First-principles data

RPBE//rev-vdW-DF2 gives the reaction PF2O* → PF2* + O* on Pt(111) (remark: not checked against measurements) an energy of reaction with all species adsorbed separately of 0.97 eV.

r2SCAN+rVV10 predicts that an N atom (in C4H13N2Si; bonded to 2 C and Si, and to Si of the surface) of reacted SiH(NMe2)3 (split into C4H13N2Si (on Si) and C2H6N (on Si)) on clean Si(100)-p(2×2) surface with asymmetric dimers (coverage 0.85 per nm²) (remark: other products may be lower) has a d_N-C of 1.49 Å, a d_N-Si of 1.95 Å, a bond length between adsorbate N and surface Si of 1.93 Å and a height relative to the topmost heavy atom of the surface before adsorption of 1.2 Å.

HISS gives Al_Si in alpha-quartz SiO2 (net spin 1 μB at charge 0 and 0 μB at charge -1) (remark: this method missed its lab check) a (-1/0) CTL above the VBM of 1.91 eV and a (-1/0) CTL below the CBM of 7.06 eV.

ωB97X-D3(BJ) predicts that the gas-phase oxidative addition Rh(CH2CHCH2)(CO)2 + HI → RhH(CH2CHCH2)I(CO)2 (remark: the path may end in a higher isomer of the product) has a q(Rh) (Hirshfeld, product) of 0.30 e.

HSE06 gives S_C in diamond (C) an E_ZPL (electron capture, initial charge +2) of 2.76 eV, a Franck-Condon shift dFC for capture of an electron by a center of charge +2 of 0.40 eV, an average phonon energy for electron capture in charge state +2 of 93 meV, a lower-bound estimate of the Huang–Rhys parameter S for electron trapping in charge state +2 of 4.3, a classical barrier for nonradiative electron capture in the +2 charge state of 3.51 eV and a photoluminescence peak energy for radiative recombination of a conduction-band electron with the defect in charge state +2 of 2.36 eV.

ωB97M-V//ωB97X-D3(BJ) predicts that gaseous Ni(MeCp)F (name: fluoro(methylcyclopentadienyl)nickel) has an energy of the optimised anion relative to the vertically formed anion of -0.19 eV.

scalar-relativistic Hartree-Fock predicts that an isolated pair of neutral Cd and W atoms (lowest electronic state found, spin-unrestricted) (remark: unlike r2SCAN's) has a 2M_S at R = 0.8 Å of 4, a 2M_S at R = 0.9 Å of 4, a 2M_S at R = 1 Å of 4, a 2M_S at R = 1.4 Å of 6, a 2M_S at R = 1.5 Å of 6 and a 2M_S at R = 1.6 Å of 6.

optB86b-vdW gives a two-layer heterostack of H-MoSTe atop WSe2 with an AbA CbC stacking sequence and S below and Te above the upper layer's Mo plane (sites lettered from the bottom, anions in capitals, strained to a common lattice) (remark: not checked against measurements; sensitive to the choice of valence shells) a stacking energy relative to AbA BaB of 9.74 meV per unit cell and a vertical distance between the nearest atomic planes of adjacent layers of 3.089 Å.

PBEsol on r2SCAN+rVV10 geometries predicts that a short-circuited Mo(110)/Hf0.5Zr0.5O2(001)/Mo(110) capacitor with a polar Pca2_1 film (8 cation planes thick, ordered alloy, bcc Mo strained to fit the film, abrupt single-domain model, polarization counted from cubic fluorite, with 1/2 O removed and 1/2 F added for each outermost cation at its top interface, at the bottom electrode) (remark: the same calculation in r2SCAN+rVV10 missed its lab check; includes any change in the interface's bonding) has an n-type Schottky barrier for P away from the electrode relative to P toward it of 0.20 eV.

r2SCAN+rVV10 predicts that a shorted capacitor of polar (Pca21) Hf0.5Zr0.5O2 (001) between W(110) electrodes (8 cation planes thick, ordered alloy, bcc W strained to fit the film, abrupt single-domain model, polarization counted from cubic fluorite, with Ti in place of all the outermost cations at its top interface) (remark: not checked against measurements; such voltages were far off in lab checks, mostly with the wrong sign) has a Vbi at D = 0 (top electron barrier minus bottom) of 0.06 V.

transition-state theory on optB88-vdW//r2SCAN+rVV10 (no better than guessing on published processes) predicts that the initial uptake of tetrakis(dimethylamido)hafnium after the inhibitor butanal (100 Pa; a layer with a one-molecule gap in each cell wherever it stays) on clean C54-type TiSi2(001) in comparison with amorphous HfO2 at a surface OH concentration of 6.7 per nm² (precursor at 10 Pa) (remark: r2SCAN+rVV10 missed its lab check on sticking probabilities; first steps on ideal surfaces, not a film's selectivity; one patch of a glass that a learned potential made; the limits are for a further step that takes 1 s or no time; the slab has a lower form; this approach missed its lab check on selectivity; uptake on HfO2 is rough; uptake on TiSi2(001) is rough) has a lower-bound log₁₀ uptake-rate ratio, TiSi2(001)/HfO2, at 150 °C of -11.1 and an upper limit of the base-10 logarithm of the uptake rate on TiSi2(001) relative to HfO2 at 150 °C of 0.0.

transition-state theory on rev-vdW-DF2//r2SCAN+rVV10 gives (dimethylamino)trimethylsilane adsorbed on wurtzite CoO(0001) with 5.7 bridging OH per nm² (a model of cobalt's native oxide) (1.40 nm² cell) (remark: not checked against measurements; this method nearly closes the oxide's gap) an Arrhenius activation energy for molecular desorption (250 °C) of 0.58 eV, a log10(k_des/s⁻¹) for molecular desorption at 150 °C of 10.7, a log10(k_des/s⁻¹) for molecular desorption at 250 °C of 12.0 and a log10(k_des/s⁻¹) for molecular desorption at 350 °C of 12.9.

r²SCAN gives interstitial O in amorphous In-Ga oxide (In:Ga = 1:5) (at a site where it rests at charge 0 as a peroxide ion, with O bonded to Ga at 1.91 Å, Ga at 2.07 Å, and O bonded to Ga at 1.98 Å, Ga at 2.29 Å) (remark: a learned potential made the glass; not checked against measurements, and a related check on crystals missed; a single hole may be bound too weakly; one site in one model) a (-1/0) CTL below the CBM of 0.79 eV, a (-2/-1) CTL below the CBM of 1.10 eV, a (-1/0) CTL above the VBM of 1.30 eV and a (-2/-1) CTL above the VBM of 0.99 eV.

rev-vdW-DF2 on r2SCAN+rVV10 geometries gives one zirconium atom on an unsupported hexagonal BN monolayer with a 21.8° tilt boundary of five- and seven-membered rings, with B-B bonds (remark: not checked against measurements; assumes that the spin changes freely) a through-layer migration barrier for an atom landing on the upper face, relative to its landing site of 2.60 eV and an Ea for penetration of the sheet from below, from the landing site of 3.20 eV.

r2SCAN+rVV10//rev-vdW-DF2 gives Mo(N(CH3)2)4 adsorbed on Mo(110) precovered with 14.3 Si per nm² (1.75 nm² cell) (remark: the same calculation in rev-vdW-DF2 missed its lab check on clean surfaces; includes a transfer of charge that depends on the cell, and is probably overstated) a binding energy to the surface (negative if bound) of -1.54 eV.

rev-vdW-DF2 predicts that CH3CHC* → CH2CHC* + H* on Ni/Si-terminated NiSi(111) has a dTS(C-H), breaking bond of 1.52 Å, a modulus of the imaginary harmonic frequency of the transition structure on a rigid slab of 891 1/cm, a Bader charge on the adsorbate in the transition state (net) of -1.59 e and an E_ZPE(TS) − E_ZPE(IS) of -0.17 eV.